Simulation summary

- O-vacancy defect near the SiO2/Si0.25Ge0.75(001) interface, Si0.25Ge0.75 strain-free, layer: amorphous SiO2, distance from interface 1: 5.4 Å, bonded atoms: 2 Si: DFT-r2SCAN (remark: one site in one model; shallow levels aren't counted) stable charge across the gap of Si0.25Ge0.75 0.00 e